{"compound": "YOs₃B₂", "space_group": "P6/mmm", "system": "neutral Os-on-Y antisite (Os_Y), supercell size: 36 atoms, reference: pure elements", "method": "GGA-PBEsol", "formation energy [eV]": 3.31}
{"compound": "AgGeAsO₅", "space_group": "C2/c", "system": "neutral H in an interstitial position (Hᵢ), supercell size: 32 atoms, reference: pure elements", "method": "DFT-LDA", "remark": "doubtful: it includes the strain energy of another functional's geometry", "formation energy [eV]": -0.05}
{"compound": "In₃PSb₂", "space_group": "P-3m1", "system": "neutral P-on-Sb antisite (P_Sb), supercell size: 24 atoms, reference: pure elements", "method": "r2SCAN+SOC", "remark": "doubtful: it includes the strain energy of another functional's geometry", "formation energy [eV]": 0.06}
{"compound": "GdCo₂Ge₂", "space_group": "I4/mmm", "system": "neutral Co vacancy (V_Co), supercell size: 30 atoms, reference: pure elements", "method": "r²SCAN", "remark": "doubtful", "formation energy [eV]": 0.57}
{"compound": "Zr₃TiC₂Sn₂", "space_group": "P3m1", "system": "neutral Zr vacancy (V_Zr) (site 2 of 3), supercell size: 32 atoms, reference: pure elements", "method": "TPSS", "remark": "doubtful: it includes the strain energy of another functional's geometry", "formation energy [eV]": 4.37}
{"compound": "Ru₄Al₃B₂", "space_group": "P4/mmm", "system": "neutral Al vacancy (V_Al) (next to 2 Al, 4 B and 8 Ru), supercell size: 36 atoms, reference: pure elements", "method": "GGA-PBEsol", "formation energy [eV]": 2.59}
{"compound": "Ta5WMo6", "space_group": "Immm", "system": "neutral O interstitial, 24-atom cell, from the pure elements", "method": "HSE", "remark": "doubtful: it includes the strain energy of another functional's geometry", "formation energy [eV]": -1.42}
{"compound": "Sn7Ge2Si7", "space_group": "P2", "system": "neutral Sn vacancy (site 1 of 5), 32-atom cell, from the pure elements", "method": "DFT-LDA", "remark": "doubtful: a label or description may not fit the structure that was computed", "formation energy [eV]": 2.04}
{"compound": "NbMo₄SSe₉", "system": "neutral Mo-on-Se antisite (Mo_Se) (site 2 of 5) in a sheet, supercell size: 30 atoms, reference: pure elements", "method": "HSE", "remark": "doubtful: it includes the strain energy of another functional's geometry", "formation energy [eV]": 3.83}
{"compound": "InAl₅As₅Sb", "space_group": "Cm", "system": "neutral In self-interstitial (Inᵢ), supercell size: 36 atoms, reference: pure elements", "method": "r²SCAN", "formation energy [eV]": 3.27}
{"compound": "Cd₂ZnSSe₂", "space_group": "P3m1", "system": "neutral Se vacancy (V_Se) (site 2 of 4), supercell size: 36 atoms, reference: pure elements", "method": "BEEF-vdW", "remark": "doubtful: it includes the strain energy of another functional's geometry", "formation energy [eV]": 1.47}
{"compound": "NbTi₂Si₂C₅", "space_group": "P3m1", "system": "neutral C-on-Si antisite (C_Si) (site 1 of 2), supercell size: 30 atoms, reference: pure elements", "method": "GGA-PBEsol", "formation energy [eV]": 4.09}
{"compound": "V3Pd2", "space_group": "I4/mmm", "system": "neutral V vacancy (13-fold site), 25-atom cell, V-rich", "method": "GGA-PBEsol", "formation energy [eV]": 2.43}
{"compound": "Cd₅Zn₂STe₆", "space_group": "P1", "system": "neutral S-on-Te antisite (S_Te) (site 1 of 6), supercell size: 28 atoms, reference: pure elements", "method": "AM05", "remark": "doubtful: it includes the strain energy of another functional's geometry", "formation energy [eV]": -0.46}
{"compound": "WMnFeAl", "space_group": "F-43m", "system": "neutral Al vacancy (V_Al), supercell size: 32 atoms, reference: pure elements", "method": "r²SCAN", "formation energy [eV]": 4.68}
{"compound": "TaPd₅Al", "space_group": "P4/mmm", "system": "neutral Al vacancy (V_Al), supercell size: 28 atoms, reference: pure elements", "method": "r²SCAN", "formation energy [eV]": 2.36}
{"compound": "Ga₄Al₂P₃Sb₃", "space_group": "Pm", "system": "neutral Ga-on-Sb antisite (Ga_Sb) (next to 1 Al and 3 Ga), supercell size: 24 atoms, reference: pure elements", "method": "SOGGA", "remark": "doubtful", "formation energy [eV]": 0.71}
{"compound": "SrPbHf₂O₆", "space_group": "Imm2", "system": "neutral O vacancy (V_O) (site 1 of 3), supercell size: 30 atoms, reference: pure elements", "method": "MACE-MPA-0 (machine-learned potential)", "formation energy [eV]": 6.28}
{"compound": "WRh5", "space_group": "P-62m", "system": "neutral Rh vacancy (next to 9 Rh and 3 W), 36-atom cell, W-rich", "method": "r2SCAN+rVV10+SOC", "formation energy [eV]": 1.61}
{"compound": "HfGe₅N₈", "space_group": "R-3m", "system": "neutral H in an interstitial position (Hᵢ), supercell size: 28 atoms, reference: pure elements", "method": "DFT-LDA", "remark": "doubtful: it includes the strain energy of another functional's geometry", "formation energy [eV]": 0.73}
{"compound": "Ba₃CaRu₂O₉", "space_group": "P6₃/mmc", "system": "neutral Ca-on-Ba antisite (Ca_Ba) (site 1 of 2), supercell size: 30 atoms, reference: pure elements", "method": "GGA-PBEsol", "remark": "not the ground state", "formation energy [eV]": 0.70}
{"compound": "Hg₂Zn₄S₅Se", "space_group": "P3m1", "system": "neutral Hg vacancy (V_Hg) (site 2 of 2), supercell size: 36 atoms, reference: pure elements", "method": "HSE", "remark": "doubtful: it includes the strain energy of another functional's geometry", "formation energy [eV]": 3.23}
{"compound": "La₆Ir₂PtNi", "space_group": "R3", "system": "neutral Ir vacancy (V_Ir) (next to 6 La and 1 Ni), supercell size: 30 atoms, reference: pure elements", "method": "GGA-PBEsol", "formation energy [eV]": 1.58}
{"compound": "SiGe", "space_group": "Pmmn", "system": "neutral Si-on-Ge antisite (Si_Ge), 32-atom supercell, Ge-rich conditions", "method": "vdW-DF-C09", "remark": "doubtful: it includes the strain energy of another functional's geometry", "formation energy [eV]": -0.10}